Computed values

Within r²SCAN, Pd substituting for Cr (6-fold site) in C14 TiCr2 [P63/mmc] (1 in 24) is found to have an energy of substitution of -0.36 eV. A Zn atom occupying a Mn lattice site (ZnMn) in Al₁₀Mn₃ [No. 194] (1 out of 6) was studied in r²SCAN (remark: doubtful), where its energy of substitution equals 1.24 eV.